{"compound": "organosilicate glass (SiCOH) with two methyl groups to three Si (modelled as Si27C18O45H54)", "system": "reaction Si-O + HF → Si-F + H-O of one molecule with one Si-O bond, at one 1.64 Å bond picked for a low transition state, with the attacked Si bonded to 3 O and 1 C, and the leaving O to 2 Si at an angle of 127° to the bond", "method": "r2SCAN+rVV10", "remark": "barely checked against measurements; the glass is a bond-switching model; probably about 0.2 eV too low, to judge by coupled cluster on molecules", "transition-state energy relative to the gas-phase molecule and pristine glass [eV]": 0.59, "activation energy relative to the molecule's lowest-energy state next to the bond [eV]": 1.03}
{"compound": "bare ruthenium(0001)", "system": "reaction Hf(OtBu)4 → Hf(OtBu)3* + OtBu* (Hf(OtBu)4 = tetrakis(tert-butoxo)hafnium) at a full inhibitor layer of 3-hexyne (bound by hexyne → C6H9* + ½ H2; 3.2 per nm²), supercell area of 1.57 nm²", "method": "optB88-vdW//r2SCAN+rVV10", "remark": "not checked against measurements; from a constrained structure, not a true saddle; the inhibitors move aside, over an unknown barrier", "ΔE_TS (vs. separated reactants) [eV]": 4.22, "ΔE‡ (from the adsorbed state) [eV]": 5.53, "ΔE_TS = E_TS(with inhibitor) − E_TS(without inhibitor), best site on each surface [eV]": 6.15}
{"compound": "clean TiN(100)", "system": "reaction W(CO)6 → W(CO)5* + CO* at a full inhibitor layer of butanethiol (bound by BuSH → C4H9S* + ½ H2; 5.6 per nm²), less one molecule per cell,, supercell area of 1.78 nm²", "method": "r2SCAN+rVV10", "remark": "not checked against measurements; an unconfirmed saddle; the reference layer relaxed to a lower form", "ΔE_TS (vs. separated reactants) [eV]": 2.38, "ΔE_TS = E_TS(with inhibitor) − E_TS(without inhibitor), best site on each surface [eV]": 3.52}
{"compound": "OH-terminated amorphous SiO₂ (4.1 OH nm⁻²)", "system": "reaction O-H* + Hf(NMe2)4 → O-Hf(NMe2)3* + HNMe2 (Hf(NMe2)4 = tetrakis(dimethylamido)hafnium) at a full inhibitor layer of dichlorodimethylsilane (bound by SiMe2Cl2 + H* → SiC2H6Cl* + HCl; 2.8 per nm²), supercell area of 1.45 nm²", "method": "ωB97M-V//r2SCAN+rVV10", "remark": "not checked against measurements; from a constrained structure, not a true saddle; one patch of a glass that a learned potential made; the slab has a lower form", "ΔE_TS (vs. separated reactants) [eV]": -0.68, "ΔE‡ (from the adsorbed state) [eV]": 0.08}